First-principles data

Compound & Symmetry & System & Method & Centre-to-centre vertical distance between the film's highest and lowest atoms other than hydrogen [Å] & Smallest separation between two non-hydrogen atoms [Å] \\
\hline
4H-silicon carbide & - & (10-10) face, H-terminated 5.3 Å slab & PBEsol & 4.420 & 1.878 \\
c-silicon & - & (001) face, H-terminated 4.1 Å slab & PBEsol & 2.664 & 2.337 \\
ordered Si$_{0.5}$Sn$_{0.5}$ & Pmma, No. 51 & (100) face, H-terminated 16.6 Å slab & LDA & 14.71 & 2.336 \\
α-Sn & Fd-3m & (111) surface, 3.8 Å film, hydrogen-capped & PBEsol & 0.834 & 2.796 \\
diamond-cubic germanium & - & (111) face, H-terminated 9.8 Å slab & LDA & 7.210 & 2.425 \\
wurtzite Si$_{0.5}$Ge$_{0.5}$ & P6$_{3}$mc, No. 186 & (11-20) face, H-terminated 7.9 Å slab & PBE & 5.864 & 2.408 \\
ordered Sn$_{0.5}$Ge$_{0.5}$ & Pmm2, No. 25 & (100) face, H-terminated 11.0 Å slab & PBE & 8.855 & 2.487 \\
ordered Sn$_{0.25}$Si$_{0.25}$Ge$_{0.5}$ & I-42d, No. 122 & (110) face, H-terminated 8.4 Å slab & r²SCAN & 6.361 & 2.375 \\
ordered Sn$_{0.25}$Si$_{0.75}$ & R3m, No. 160 & (11-20) face, H-terminated 6.0 Å slab & PBEsol & 4.221 & 2.347 \\
ordered Ge$_{0.75}$Si$_{0.25}$ & P6$_{3}$mc, No. 186 & (10-10) face, H-terminated 3.4 Å slab & LDA & 2.220 & 2.361 \\
ordered Sn$_{0.25}$Ge$_{0.75}$ & R3m, No. 160 & (11-20) face, H-terminated 10.6 Å slab & PBE & 8.641 & 2.477 \\